{"formula": "thermal ALD of IrAl on Al/Ir-terminated IrAl(110) using Ir(CH2CHCH2)(CO)3, AlCl3 and H2 in sequence", "case": "doses: 10 Pa for 2 s then 100 Pa for 10 s then 100 Pa for 10 s, with 5 s purges", "xc": "a mean-field microkinetic model on r²SCAN+rVV10//rev-vdW-DF2 (worse than guessing on published processes)", "remark": "this model missed its lab check; growth from the precursor alone may be false; the model has no sink for the precursor's carbon, so any that stays limits growth; no growth of IrAl, with solid Al2O3 favoured; that may be false, as this functional puts deposition too far uphill; not yet steady", "net growth per cycle of aluminum at a deposition temperature of 100 °C [atoms/nm²]": 0.00, "net growth per cycle of iridium at a deposition temperature of 100 °C [atoms/nm²]": 0.00}
{"formula": "thermal ALD of CuAl2 on Al-terminated θ-CuAl2(001) from Cu(hfac)(vtms), then Al(CH3)3", "case": "doses: 10 Pa for 2 s then 100 Pa for 10 s, with 5 s purges, hfac: hexafluoroacetylacetonate, vtms: vinyltrimethylsilane, SiC5H12", "xc": "a mean-field microkinetic model on r²SCAN+rVV10//rev-vdW-DF2 (worse than guessing on published processes)", "remark": "this model missed its lab check; the model has no sink for the precursor's carbon, so any that stays limits growth; saturation is unsure, as dense layers rebuild the surface; no growth of CuAl2, with solid Al2O3 favoured; that may be false, as this functional puts deposition too far uphill", "net growth per cycle of aluminum at a deposition temperature of 100 °C [atoms/nm²]": 0.00, "net growth per cycle of copper at a deposition temperature of 100 °C [atoms/nm²]": 0.00, "net growth per cycle of aluminum at a deposition temperature of 200 °C [atoms/nm²]": 0.00, "net growth per cycle of copper at a deposition temperature of 200 °C [atoms/nm²]": 0.00}
{"formula": "Al3Ta grown by thermal ALD on Al-terminated Al3Ta(110) with sequential pulses of TaCl5 and then Al(CH3CH(CH2)CH3)3", "case": "doses: 10 Pa for 2 s then 100 Pa for 10 s, with 5 s purges", "xc": "a mean-field microkinetic model on RPBE//rev-vdW-DF2 (worse than guessing on published processes)", "remark": "this model missed its lab check; saturation is unsure, as dense layers rebuild the surface; no growth of Al3Ta; that may be false, as this functional puts deposition too far uphill; not yet steady", "net growth per cycle of aluminum at a deposition temperature of 100 °C [atoms/nm²]": -0.020, "net growth per cycle of tantalum at a deposition temperature of 100 °C [atoms/nm²]": 0.0073}
{"formula": "RuO4/Al(C2H5)3 thermal ALD of RuAl (RuO4 dosed first) on Al-terminated RuAl(100)", "case": "doses: 10 Pa for 2 s then 100 Pa for 10 s, with 5 s purges", "xc": "a mean-field microkinetic model on optB88-vdW//rev-vdW-DF2 (worse than guessing on published processes)", "remark": "this model missed its lab check; saturation is unsure, as dense layers rebuild the surface; no growth of RuAl, with solid Al2O3 favoured; that may be false, as this functional puts deposition too far uphill; the co-reactant alone keeps depositing its own metal", "net growth per cycle of aluminum at a deposition temperature of 200 °C [atoms/nm²]": 0.00, "net growth per cycle of ruthenium at a deposition temperature of 200 °C [atoms/nm²]": 0.00, "net growth per cycle of aluminum at a deposition temperature of 400 °C [atoms/nm²]": 0.00, "net growth per cycle of ruthenium at a deposition temperature of 400 °C [atoms/nm²]": 0.00}
{"formula": "thermal ALD of NiAl on Al/Ni-terminated NiAl(110) from Ni(CH2CHCH2)2, then Al(CH3CH(CH2)CH3)3", "case": "doses: 10 Pa for 2 s then 100 Pa for 10 s, with 5 s purges", "xc": "a mean-field microkinetic model on optB88-vdW//rev-vdW-DF2 (worse than guessing on published processes)", "remark": "this model missed its lab check; growth from the precursor alone may be false; the model has no sink for the precursor's carbon, so any that stays limits growth; no growth of NiAl, with solid C favoured; that may be false, as this functional puts deposition too far uphill", "net growth per cycle of aluminum at a deposition temperature of 100 °C [atoms/nm²]": 0.00, "net growth per cycle of nickel at a deposition temperature of 100 °C [atoms/nm²]": 0.00}
{"formula": "Al3Ti thermal ALD (substrate: Al-terminated Al3Ti(110), pulse 1: Ti(CH3CH(CH3)O)4, pulse 2: Al(CH3)3, pulse 3: H2)", "case": "doses: 10 Pa for 2 s then 100 Pa for 10 s then 100 Pa for 10 s, with 5 s purges", "xc": "a mean-field microkinetic model on rev-vdW-DF2 (worse than guessing on published processes)", "remark": "this model missed its lab check; the model has no sink for the precursor's carbon, so any that stays limits growth; saturation is unsure, as dense layers rebuild the surface; no growth of Al3Ti, with solid C favoured; that may be false, as this functional puts deposition too far uphill", "net growth per cycle of aluminum at a deposition temperature of 300 °C [atoms/nm²]": 0.00, "net growth per cycle of titanium at a deposition temperature of 300 °C [atoms/nm²]": 0.00}
{"formula": "thermal ALD of CoAl on Al/Co-terminated CoAl(110) from Co(iPr-amd)2, then Al(CH3)2Cl, then H2", "case": "doses: 10 Pa for 2 s then 100 Pa for 10 s then 100 Pa for 10 s, with 5 s purges, iPr-amd: N,N'-diisopropylacetamidinate", "xc": "a mean-field microkinetic model on optB88-vdW//rev-vdW-DF2 (worse than guessing on published processes)", "remark": "this model missed its lab check; the precursor already loosens a ligand as it lands; the model has no sink for the precursor's carbon, so any that stays limits growth; no growth of CoAl, with solid AlN favoured; that may be false, as this functional puts deposition too far uphill; not yet steady", "net growth per cycle of aluminum at a deposition temperature of 100 °C [atoms/nm²]": 0.00, "net growth per cycle of cobalt at a deposition temperature of 100 °C [atoms/nm²]": 0.00, "net growth per cycle of aluminum at a deposition temperature of 200 °C [atoms/nm²]": 0.028, "net growth per cycle of cobalt at a deposition temperature of 200 °C [atoms/nm²]": 0.028}
{"formula": "thermal ALD of Al3Sc on Al/Sc-terminated Al3Sc(111) from ScI3, then Al(CH3)3, then H2", "case": "doses: 10 Pa for 2 s then 100 Pa for 10 s then 100 Pa for 10 s, with 5 s purges", "xc": "a mean-field microkinetic model on optB88-vdW//rev-vdW-DF2 (worse than guessing on published processes)", "remark": "this model missed its lab check; saturation is unsure, as dense layers rebuild the surface; no growth of Al3Sc, with solid C favoured; that may be false, as this functional puts deposition too far uphill", "net growth per cycle of aluminum at a deposition temperature of 300 °C [atoms/nm²]": 0.018, "net growth per cycle of scandium at a deposition temperature of 300 °C [atoms/nm²]": 0.0059}
{"formula": "thermal ALD of RhAl on Al/Rh-terminated RhAl(110) using RhF6, AlCl3 and H2 in sequence", "case": "doses: 10 Pa for 2 s then 100 Pa for 10 s then 100 Pa for 10 s, with 5 s purges", "xc": "a mean-field microkinetic model on r²SCAN+rVV10//rev-vdW-DF2 (worse than guessing on published processes)", "remark": "this model missed its lab check; saturation is unsure, as dense layers rebuild the surface; self-limited growth, off the film's composition, with solid AlF3 favoured; not yet steady", "net growth per cycle of aluminum at a deposition temperature of 100 °C [atoms/nm²]": 0.00, "net growth per cycle of rhodium at a deposition temperature of 100 °C [atoms/nm²]": 0.92}
{"formula": "thermal ALD of TiAl on Al-terminated γ-TiAl(110) from Ti(CH3)Cl3, then AlCl3, then H2", "case": "doses: 10 Pa for 2 s then 100 Pa for 10 s then 100 Pa for 10 s, with 5 s purges", "xc": "a mean-field microkinetic model on r²SCAN+rVV10//rev-vdW-DF2 (worse than guessing on published processes)", "remark": "this model missed its lab check; growth from the precursor alone may be false; the model has no sink for the precursor's carbon, so any that stays limits growth; saturation is unsure, as dense layers rebuild the surface; the slab's lower magnetic state isn't used; no growth of TiAl, with solid TiC favoured; that may be false, as this functional puts deposition too far uphill; the precursor alone deposits more if its residues can form a compound; not yet steady; the outcome rests on a by-product's vapour pressure, which is very unsure", "net growth per cycle of aluminum at a deposition temperature of 200 °C [atoms/nm²]": 0.00, "net growth per cycle of titanium at a deposition temperature of 200 °C [atoms/nm²]": 0.00}